DFT results

glassy Ta-Hf-N (35 at.% Hf and 5 at.% N, balance Ta) | DFT (r2SCAN) (remark: a learned potential made the glass; some cells are partly ordered; not converged) | thermopower S at T = 300 K 2.3 μV K⁻¹
glassy Al45.5O27.3N27.3 | r²SCAN+rVV10 (remark: a learned potential made the glass) | harmonic vibrational heat capacity per unit mass at 100 K 0.195 J/(g K) | harmonic vibrational heat capacity per unit mass at 150 K 0.368 J/(g K) | harmonic vibrational heat capacity per unit mass at 200 K 0.527 J/(g K) | harmonic vibrational heat capacity per unit mass at 250 K 0.661 J/(g K) | harmonic vibrational heat capacity per unit mass at 300 K 0.768 J/(g K) | harmonic vibrational heat capacity per unit mass at 400 K 0.917 J/(g K)
glassy Hf-Ba-Al-O (cation ratio Hf:Ba:Al = 79:12:9) | r²SCAN+rVV10 (remark: a learned potential made the glass) | harmonic vibrational heat capacity per unit mass at 100 K 0.125 J/(g K) | harmonic vibrational heat capacity per unit mass at 150 K 0.182 J/(g K) | harmonic vibrational heat capacity per unit mass at 200 K 0.226 J/(g K) | harmonic vibrational heat capacity per unit mass at 250 K 0.260 J/(g K) | harmonic vibrational heat capacity per unit mass at 300 K 0.285 J/(g K) | harmonic vibrational heat capacity per unit mass at 400 K 0.317 J/(g K)
glassy Zr-doped SiO2 (12 cation % Zr) | r²SCAN+rVV10 (remark: a learned potential made the glass) | Cahill-Pohl minimum thermal conductivity at 300 K 0.93 W m-1 K-1 | Cahill–Pohl κ_min in the high-temperature limit 1.0 W m-1 K-1 | speed of sound (longitudinal) 5.24 km/s | transverse sound velocity 3.13 km/s
amorphous Ti51Nb35Ta14 oxide | r²SCAN+rVV10 (remark: a learned potential made the glass; this method failed its lab check; its conductivities tend to be low) | AF thermal conductivity at 300 K 0.893 W m-1 K-1 | thermal diffusivity coefficient at 300 K 0.374 mm²/s
glassy silicon hafnium lead oxide (Si0.57Hf0.29Pb0.14O1.86) | r²SCAN+rVV10 (remark: a learned potential made the glass) | harmonic vibrational heat capacity per unit mass at 500 K 0.468 J/(g K) | harmonic vibrational heat capacity per unit mass at 600 K 0.491 J/(g K)
amorphous Si56Al30P14 oxide | r²SCAN+rVV10 (remark: a learned potential made the glass) | Cahill-Pohl minimum thermal conductivity at 300 K 1.1 W m-1 K-1 | Cahill–Pohl κ_min in the high-temperature limit 1.2 W m-1 K-1 | speed of sound (longitudinal) 5.99 km/s | transverse sound velocity 3.54 km/s
glassy lanthanum hafnium oxide (La0.75Hf0.25O1.625) | r²SCAN+rVV10 (remark: a learned potential made the glass) | harmonic vibrational heat capacity per unit mass at 100 K 0.157 J/(g K) | harmonic vibrational heat capacity per unit mass at 150 K 0.220 J/(g K) | harmonic vibrational heat capacity per unit mass at 200 K 0.264 J/(g K) | harmonic vibrational heat capacity per unit mass at 250 K 0.293 J/(g K) | harmonic vibrational heat capacity per unit mass at 300 K 0.313 J/(g K) | harmonic vibrational heat capacity per unit mass at 400 K 0.336 J/(g K)